DFT results

compound, symmetry, case, method, remark, ΔEf [eV atom⁻¹], measured
V6Cr5In, Immm, -, HSE06, doubtful: it includes the strain energy of another functional's geometry, 0.39, -
Be₈Ta₃Ti, Fmmm, -, r2SCAN, -, -0.22, -
Ti₂NbMo₅, P4₂/mmc, -, r2SCAN, -, -0.09, -
Pb₃HgTe₄, P1, P1 order with 46% unlike pairs, PET-OMat-S (machine-learned potential), -, -0.31, -
Cd₅Be₂Se₂Te₅, R3m, -, SevenNet-l3i5+D3(BJ) (machine-learned potential), -, -0.33, -
ScGaH4F2, I4/mmm, -, PBEsol, -, -1.09, -
Mg₂PbO₄, C2/m, -, WC, doubtful: it includes the strain energy of another functional's geometry, -1.90, -
ScFeO₃, R3̄c, -, PBEsol, -, -2.29, -
CsRbOsO₄, I4̄, -, LDA, -, -1.65, -
ZrTlAl₂, P4/mmm, -, PBEsol, -, -0.20, -
LiAgGe₂, P6̄m2, -, r2SCAN, -, 0.52, -
FrRb₂VTe₄, I4̄2m, -, r2SCAN, -, -0.90, -
ZrScZn₄, P6₃mc, -, r2SCAN, -, -0.34, -
BaSrZr₂O₆, I4̄2m, -, r2SCAN, -, -3.64, -
Pd₄Ag₂ZnGa, P4/mmm, -, PET-MAD-S 1.6 (machine-learned potential), -, -0.43, -
GdCuSi, P4/nmm, -, PBEsol, -, -0.66, -
ScB₃N₄, Amm2, Ima2 order, RPA@r²SCAN, -, -0.89, -
Ca₄Cu₈SiGeAs₆, I4̄2m, -, OFR2, doubtful: it includes the strain energy of another functional's geometry, -0.52, -
CaAgAsS₄, I4̄, -, HSE06, -, -0.67, -
Ag₃Hg₂In₃Se₈, P4̄, -, SCAN, doubtful: it includes the strain energy of another functional's geometry, -0.40, -
Ti2Cu2GeSiSb2, P-4m2, -, PBEsol, -, -0.33, -
ordered Ti₀.₈Zr₀.₂Se₂, P3̄m1, -, r²SCAN+D3(BJ), -, -1.34, -
Lu₃Ru₂Zn₄, C2/m, -, optB88-vdW, -, -0.37, -
MgGeS₂, P4/mmm, -, LDA, -, -0.96, -
SnNi₃Au₃In₃, P3m1, -, r2SCAN, -, -0.04, -
Al₃B₅P₅As₃, P3m1, -, LDA, -, -0.12, -
theta-TaN, P6̄m2, -, LDA, -, -1.63, TaN (phase not stated): formation enthalpy = -58.2 kcal/mol (298 K)
CaInAlF6, P312, -, rMS-RPBEl, -, -3.06, -
ordered MgS₀.₆Se₀.₄, Immm, -, PET-MAD-S 1.6 (machine-learned potential), -, -1.60, -
Ga₆PAs₅, C2, -, PBEsol, -, -0.33, -
Ir₂Co₂PdAl₅, C2/m, -, PBEsol, -, -0.74, -
BaCu₂Se₄, I4₁/a, -, HSE06, doubtful: it includes the strain energy of another functional's geometry, -0.66, -